With GGA-PBEsol, we obtain for BaAg2AuZn [I4mm] a lowest Γ-point phonon frequency excluding acoustic modes (imaginary reported as negative) of 56.29 cm-1.
With r2SCAN meta-GGA, we obtain for ZnTiN2 [I-42d, #122] (sheared by +2.25% between the [001] and [100] axes) a lowest Γ-point phonon frequency excluding acoustic modes (imaginary reported as negative) of 157.8 cm-1, a mean electronic dielectric constant ε∞ of 7.410 and a n_avg (long-wavelength limit, mean over directions) of 2.722.
Calculations on infinite-layer LaNiO2 (biaxially strained by -2.4% in the (001) plane, cell otherwise fixed) with HSEsol (remark: doubtful) yield a lowest Γ-point phonon frequency excluding acoustic modes (imaginary reported as negative) of -112.1 cm-1.
Calculations on Ca6TiS8 [Fm-3m, #225] with PET-OMat-S (machine-learned potential) yield a lowest Γ-point phonon frequency excluding acoustic modes (imaginary reported as negative) of 102.7 cm-1, an average κL at room temperature of 4.554 W/m·K and a mean phonon thermal conductivity κph at room temperature, excluding phonon-isotope scattering of 4.595 W/m·K.